At the r2SCAN meta-GGA level, a Si–vacancy defect pair (SiZr–VO) in monoclinic ZrO2 (charge 0, on the O site with 3 Zr at 2.05 to 2.16 Å) (remark: such values missed their lab check) shows an initial-state O 1s ΔBE referenced to the defect-free host (1 atom, distance to defect center 2.1 Å, algebraic minimum over 2 nonequivalent sites at that distance) of 0.30 eV, an initial-state O 1s core-level binding energy shift relative to the pristine crystal for an atom 2.1 Å from the defect center (higher value of 2 inequivalent site types at that distance) of 0.43 eV, an O 1s binding energy shift relative to defect-free bulk in the initial-state approximation (single atom 2.7 Å from the defect centre) of 0.26 eV, an O 1s binding energy shift relative to defect-free bulk in the initial-state approximation (single atom 2.8 Å from the defect centre) of -0.44 eV, an O 1s binding energy shift relative to defect-free bulk in the initial-state approximation (single atom 2.9 Å from the defect centre) of -0.62 eV and an initial-state O 1s ΔBE referenced to the defect-free host (1 atom, distance to defect center 3.0 Å, algebraic minimum over 2 nonequivalent sites at that distance) of 0.08 eV.
According to r2SCAN meta-GGA, a F–Sc defect pair (FO–ScHf) in ZrHfO4 in Pc (polar orthorhombic phase, Hf and Zr in alternate (001) planes, charge 0, on the O site with 2 Hf at 2.04 to 2.13 Å and 1 Zr at 2.17 Å) (remark: such values missed their lab check) has an average change in oxygen 1s binding energy from its perfect-crystal value for 2 atoms 3.1 Å from the defect center (initial-state approximation) of 0.03 eV, an O 1s binding energy shift relative to defect-free bulk in the initial-state approximation (single atom 3.2 Å from the defect centre) of -0.05 eV, an O 1s binding energy shift relative to defect-free bulk in the initial-state approximation (single atom 3.4 Å from the defect centre) of 0.07 eV, an initial-state O 1s ΔBE referenced to the defect-free host (1 atom, distance to defect center 3.5 Å, algebraic minimum over 2 nonequivalent sites at that distance) of 0.02 eV, an initial-state O 1s core-level binding energy shift relative to the pristine crystal for an atom 3.5 Å from the defect center (higher value of 2 inequivalent site types at that distance) of 0.11 eV and an average change in oxygen 1s binding energy from its perfect-crystal value for 2 atoms 4.9 Å from the defect center (initial-state approximation) of 0.16 eV.